Compound & Symmetry & Case & Method & Result & experiment \\
\hline
LiPd$_{2}$Cd & Fm-3m & - & r²SCAN & cell volume per atom 15.4 Å³/atom & - \\
LiAuO2 & C2/m & - & r²SCAN & total magnetic moment per atom 0.00 Bohr magnetons per atom & - \\
BaSn$_{2}$F$_{6}$ & P-3m1 & - & GGA-PBE & total magnetic moment per atom 0.00 Bohr magnetons per atom & - \\
Na$_{2}$PdO$_{2}$ & Immm & - & r²SCAN & cell volume per atom 13.4 Å³/atom & - \\
LaIrO3 & Pnma & - & r²SCAN & total magnetic moment per atom 0.00 Bohr magnetons per atom & - \\
Zr(TeO$_{3}$)$_{2}$ & P2$_{1}$/c & - & GGA-PBE & total magnetic moment per atom 0.00 Bohr magnetons per atom & - \\
TlCo$_{3}$TeO$_{8}$ & R-3m & - & r²SCAN+rVV10 & total magnetic moment per atom 0.00 Bohr magnetons per atom & - \\
FeGa2 & I-42d & - & r²SCAN & total magnetic moment per atom 0.00 Bohr magnetons per atom & - \\
BaSrMgIrO$_{6}$ & F-43m & - & r²SCAN & largest site-resolved magnetic moment 1.10 μ_B; magnetic polarization J 0.00 T; energy of the lowest non-ferromagnetic order relative to the ferromagnetic state -78 meV per magnetic atom & - \\
MnCoSi & P-62m & transition: Curie & PBE force theorem, mean field & T$_{C}$ (MFA, magnetic force theorem) 914 K & - \\
SrAuSi$_{3}$ & I4mm & - & r²SCAN & D$_{calc}$ 6.31 g/cc; energy above the convex hull of competing phases 77 meV atom⁻¹; cohesive energy per atom 4.22 eV per atom; DOS at E$_{F}$ 0.24 per eV per atom & - \\
Sr$_{2}$MnRuO$_{6}$ & I4/m & - & r²SCAN+U & D$_{calc}$ 5.91 g/cc; energy above the convex hull of competing phases -20 meV atom⁻¹; DOS at E$_{F}$ 0.07 per eV per atom & - \\
monoclinic sodium cobalt silicate & - & - & r²SCAN & D$_{calc}$ 3.26 g/cc; energy above the convex hull of competing phases 22 meV atom⁻¹; cohesive energy per atom 5.06 eV per atom & - \\
LiTl$_{9}$Mn$_{3}$F$_{24}$ & Pmm2 & - & r²SCAN+U & total magnetic moment per atom 0.00 Bohr magnetons per atom & - \\
RbCu$_{3}$As$_{3}$ & Pm-3n & - & r²SCAN+rVV10 & formation enthalpy -0.08 eV per atom & - \\
LiOH·H$_{2}$O & Pmn2$_{1}$ & - & optB86b-vdW & formation enthalpy -1.31 eV per atom & LiOH(H2O) (C2/m): formation enthalpy = -188.77 kcal/mol, or -1.3643 eV/atom (single crystal, 298 K) \\